a mean-field microkinetic model on rev-vdW-DF2 (worse than guessing on published processes) gives thermal AB-cycle ALD of CoSi2 (A = Co2(CO)8, B = SiH3CH3) on Si-terminated CoSi2(111) (doses: 10 Pa for 2 s then 100 Pa for 10 s, with 5 s purges) (remark: this model missed its lab check; growth from the precursor alone may be false; the model has no sink for the precursor's carbon, so any that stays limits growth; saturation is unsure, as dense layers rebuild the surface; no growth of CoSi2; that may be false, as this functional puts deposition too far uphill) a net number of Co atoms deposited per unit area per cycle at 100 °C of 0.00 atoms/nm² and a net number of Si atoms deposited per unit area per cycle at 100 °C of 0.00 atoms/nm².